tI16-B₂CO | MS2 (remark: doubtful: it includes the strain energy of another functional's geometry) | formation energy from the elements: -0.9 eV atom⁻¹